Computed values

clean (10-10) facet of AlN, ordered monolayer of the sulfonic acid C8H18O3S (R-SO3H → RSO3* + H*, R = octyl, H* on a surface anion), molecules packed at 4.32 per nm², 2 to a cell by optB88-vdW on rev-vdW-DF2 geometries (remark: this kind of calculation missed its lab check; such changes were mostly too negative) => work function change upon coating (vacuum level shift, no band bending) -0.65 eV
clean (100) facet of TiC, ordered monolayer of the amine C4H11N (R-NH2 → RNH2*, R = butyl), molecules packed at 5.36 per nm², 1 to a cell by BEEF-vdW on rev-vdW-DF2 geometries (remark: this kind of calculation missed its lab check; such changes were mostly too negative) => work function difference (coated minus uncoated) -2.54 eV